DFT results

Fe3Nb5 (P4/mmm) was studied in DFT (r2SCAN), where its volumetric mass density equals 8.38 g/cm³, its cohesion energy equals 5.71 eV/atom and its electronic density of states at the Fermi level N(E_F) equals 0.584 per eV per atom.

Within DFT (r2SCAN), Pd5CoNb2 (P-4m2) is found to have a volumetric mass density of 10.83 g/cm³, an energy above the convex hull of competing phases of 56 meV/atom, a cohesion energy of 5.09 eV/atom and an electronic density of states at the Fermi level N(E_F) of 0.43 per eV per atom.

Within G₀W₀@HSE06, Zr2PNO5F6 (I41md) (start: HSE06) is found to have a minimum direct G0W0 band gap (HSE06 starting point) of 6.39 eV and a G0W0 offset of the lowest direct gap above the band gap (HSE06 starting point) of 0.00 eV.

Within r²SCAN+U, Mo2Fe4O9 (P-1) is found to have a formation energy per atom of -1.76 eV/atom.

Within r²SCAN+U, V2Fe2O7 (Fdd2) is found to have a min(E_non-FM) − E_FM of -2 meV per magnetic atom.

Sc2O3 (Immm) (spin polarization neglected) was studied in r²SCAN+U, where its formation energy per atom equals -3.87 eV/atom. In experiments on Sc2O3 (Ia-3), the formation enthalpy is -1908.7 kJ/mol, or -3.9565 eV/atom (298 K).

the ScY2O3N(11-20) surface (R3m) was studied in DFT (r2SCAN), where its surface formation energy equals 1.24 J/m².

Within r²SCAN+rVV10, In5AsP4 (P-4m2) is found to have a calculated band gap E_g of 0.49 eV.

Within DFT (r2SCAN), VNdSbO (P4/nmm) (remark: 4f moments left out) is found to have a maximum on-site magnetic moment of 1.89 μ_B, a μ_0M of 0.00 T and a min(E_non-FM) − E_FM of -114.7 meV per magnetic atom.

Within r²SCAN+rVV10, MnNb2H2 (P-3) is found to have a modulus of elasticity in shear of 47 GPa and an E of 127 GPa.

Ga4PdCr6 (I4/mmm) was studied in DFT (r2SCAN), where its volumetric mass density equals 7.66 g/cm³, its energy above the convex hull of competing phases equals 35 meV/atom, its cohesion energy equals 3.47 eV/atom and its electronic density of states at the Fermi level N(E_F) equals 0.25 per eV per atom.

Within DFT (r2SCAN), Ni5SrSi3 (Cmcm) is found to have a modulus of elasticity in shear of 70 GPa and an E of 181 GPa.

Ag3K3As2 (R-3m) was studied in HSE06 with spin-orbit coupling, where its ΔE_g (smallest vertical gap minus band gap, HSE06 with SOC) equals 0.00 eV and its SOC-induced band gap narrowing (HSE06) equals 0.07 eV.

the FeCaLiF6(10-12) surface (P-31c) was studied in DFT (r2SCAN), where its surface formation energy equals 0.62 J/m².

Within r²SCAN+rVV10, CuBa4N3 (P2/m) is found to have a mean atomic volume of 26.6 Å^3/atom.

FeZr2N (P2_1/m) was studied in DFT (r2SCAN), where its formation energy per atom equals -0.89 eV/atom.

Within DFT (r2SCAN), Cr3Sc2O12 (P-3) is found to have a mean atomic volume of 10.1 Å^3/atom.

Within DFT (r2SCAN), Y3HfPt4PbBi3 (P-43m) (temperature: 300, doping: 20) is found to have an n-type Fermi surface complexity factor N_v*K* at 10²⁰ cm⁻³ and 300 K of 1.4, a best-to-worst-axis S²σ ratio at 300 K, at the electron concentration that maximises the best-axis S²σ of 1.0, a complexity factor (p-type, 10²⁰ carriers/cm³, 300 K) of 1.6 and a p-type power factor anisotropy at 300 K (best-axis peak over worst-axis value at the same doping) of 1.0.

ScZr2NbFe8 (R3m) was studied in r²SCAN+rVV10, where its volumetric mass density equals 7.40 g/cm³, its energy above the convex hull of competing phases equals 11 meV/atom, its cohesion energy equals 5.35 eV/atom and its electronic density of states at the Fermi level N(E_F) equals 0.59 per eV per atom.

Ni2Mg3CuO6 (Cm) was studied in r²SCAN+U, where its total magnetic moment per atom equals 0.00 Bohr magnetons per atom.

the TiHfLa3LiO9(001) surface (P1) was studied in DFT (r2SCAN), where its surface formation energy equals 1.29 J/m².

Within DFT-PBEsol, tau-Al3Co20B6 is found to have a formation energy per atom of -0.33 eV/atom.

Within r²SCAN+rVV10, Mg2SbI (Cmcm) is found to have a formation energy per atom of -0.68 eV/atom.

Within DFT (r2SCAN), CuY2O4 (Cmce) is found to have a volumetric mass density of 5.80 g/cm³ and a cohesion energy of 6.32 eV/atom.